First-principles data

When ScGaO3 [C2/m] is calculated with DFT (PBEsol), the theoretical density is 4.61 g/cc and the E_compound − E_competing phases is 10 meV per atom. When La2Zn2O5(100) surface [Pnma] is calculated with DFT (r2SCAN), the γ_surf is 0.82 J m-2. We ran DFT (PBEsol) on Ca2CuGa [P2_1/m] and found that its magnetic moment is 0.00 Bohr magnetons per atom. When Mg3WO6 [R-3] is calculated with DD-RSH-CAM with spin-orbit coupling, the calculated E_gap is 6.24 eV. We ran HSE06+D3 on BiInO4 [P2_1/c] and found that its cell volume per atom is 13.0 Å³ per atom. When Y2W2O7 [Cm] is calculated with r2SCAN+rVV10, the shear modulus is 84 GPa and the E is 221 GPa. We ran RPBE on the (221) surface of Cu5Au3 [Cmmm] and found that its DFT-RPBE CO adsorption energy is -0.49 eV, its DFT-RPBE COOH adsorption energy is 0.05 eV and its E_ads(CO) − E_ads(COOH) (RPBE) is -0.54 eV. When W2Si(101) surface [Fddd] is calculated with BEEF-vdW, on RPBE's structures, the H adsorption energy (BEEF-vdW) is -0.67 eV. When SrCaMgWO6(011) surface [Pc] is calculated with DFT (r2SCAN), the γ_surf is 1.37 J m-2. We ran HSEsol on BeSe [P6_3/mmc] and found that its E_form is -0.45 eV per atom. When Y7HgMn8Te8O48 [P1] is calculated with r2SCAN+U, the K0 is 147 GPa. We ran DFT (r2SCAN) on Ti4NH3 [R-3m] and found that its cell volume per atom is 9.2 Å³ per atom. We ran DFT (r2SCAN) on Ta5Ge2As [I4/mcm] and found that its magnetic moment is 0.00 Bohr magnetons per atom. When the fluorine interstitial (F_i) in Ca2Al2Sn2O9 [Pbcn] is calculated with the study of a defect (r2SCAN, against HSE06's band edges, with one trapped carrier's self-interaction removed), the E_form (mid-gap Fermi level, growth conditions favoring the defect) is 2.51 eV and the F_i formation energy (EF at midgap, elemental F reference) is -0.89 eV. We ran hybrid DFT (HSE06) on Ca3NCl3 [I4_132] and found that its calculated E_gap is 3.74 eV. We ran DFT (r2SCAN) on Ca4IrO6(11-20) surface [R-3c] and found that its H adsorption energy (r2SCAN) is -0.863 eV, its r2SCAN Ead(CO) is -2.32 eV and its difference in adsorption energy (H minus CO) at the r2SCAN level is 1.46 eV.